DD-r2SCAN gives the Ge$_\text{Si}$-N$_\text{i}$ associate in silicon (spin-polarized, total moment 1 μB at charge state 0 and 0 μB at charge state -1, not the lowest-energy structure but a metastable one at charge state 0) (remark: such values missed their lab check) a vertical optical emission energy, conduction band to defect, charge 0 before capture of 0.67 eV, a vertical photoionisation energy for electron release from charge state -1 of 0.93 eV, a vertical emission energy for recombination of a valence band hole with the defect in charge state -1 of 0.21 eV and a vertical photoionization energy for hole emission from charge state 0 of 0.48 eV.